First-principles data

[LDA] Li/Si co-doped rocksalt GaN with 8.33% Li and 16.7% Si on the cation sites, unstressed, disorder represented by a single Ga36Si8Li4N48 quasirandom cell (remark: not checked against measurements): a-axis length = 4.144 Å
[PBEsol] Re_5 on clean RuAl(110), minimum-energy surface-parallel geometry: minimum Re–Re distance within the cluster = 2.37 Å, d_min to surface Ru = 2.31 Å, sum of the Bader charges of the cluster atoms = -1.39 e, μ_spin(cluster), Hirshfeld = 0.0 μB, cluster–support adhesion energy, E_adh (gas-phase cluster fixed in the adsorbed geometry as reference, positive for binding) = 18.94 eV
[r2SCAN] C-doped GaP (F-43m, 7.7×10²⁰ cm⁻³, 3.12% of Ga sites substituted), periodic dopants in the neutral charge state, lattice vectors of the r2SCAN-relaxed undoped host, spin-orbit effects omitted (remark: not checked against measurements): conduction valley offset ΔEL from the band edge (undoped host) = 0.184 eV, energy of the zone-centre electron valley measured from the conduction-band edge, without doping = 0.486 eV, doping shift ΔEΓ − ΔEc of the CB valley at Γ relative to the band edge = 0.050 eV
[PBEsol on HSE06 geometries] HfO2 on Al2O3 (both amorphous), model's 6 O atoms bonded to four Al in the amorphous Al2O3 in a stack (remark: atoms' shifts narrowly missed their lab check; one small model of the interface): mean initial-state O 1s binding energy shift relative to the average in the amorphous Al2O3 interior = 0.38 eV, min ΔEB(O 1s, initial state) relative to the amorphous Al2O3 interior mean = 0.00 eV, highest initial-state contribution to the oxygen 1s binding-energy shift relative to the mean line inside the a-Al2O3 = 0.78 eV